First-principles data

| Compound | Case | Theory | Remark | Activation barrier [eV] | Reverse barrier (from the adsorbed products) [eV] |
|---|---|---|---|---|---|
| I-covered Co(0001) (1.2 I atoms per nm² on the terrace) | etch step *CoI + *I → CoI2(g) (the Co is an adatom, and takes I from the terrace), simulation cell with a 0.84 nm² cross-section parallel to the surface | r2SCAN+rVV10 | not checked against measurements | 0.07 | 0.05 |